compound	symmetry	functional	remark	result
(01-15) Cs3Bi2Cu3O6 surface	R-3m	r²SCAN	-	ionization energy 2.7 eV
zinc aluminate spinel	-	HSE	-	magnetic moment 0.0 μB per atom
VFeCo2	P4/mmm	r²SCAN	-	largest atomic moment 2.47 μB; magnetisation 0.74 T; size of the spin polarisation at Fermi level 93 %
LaDyO2Cl2	P4/nmm	r²SCAN+rVV10	4f moments left out	magnetic moment 0.0 μB per atom